DFT results

| crystal | symmetry | case | method | remark | ΔE_rel at q = -3, initial geometry q = -4 [eV] | Huang–Rhys factor in charge state -3, starting from the geometry of charge state -4 | effective vibrational energy ħΩ of the charge -3 state along the -3/-4 configuration coordinate [meV] | ΔE_rel at q = -4, initial geometry q = -3 [eV] | Huang–Rhys factor in charge state -4, starting from the geometry of charge state -3 | effective vibrational energy ħΩ of the charge -4 state along the -3/-4 configuration coordinate [meV] |
|---|---|---|---|---|---|---|---|---|---|---|
| polar orthorhombic hafnium oxide | Pca21 | Hf vacancy defect (Vac_Hf), net spin moment: 1 μB for charge -3, 0 μB for charge -4, metastable defect configuration for charge -4 | r²SCAN | one charge is never the lowest (negative U); such values missed their lab check | 0.82 | 23 | 26 | 1.53 | 46 | 29 |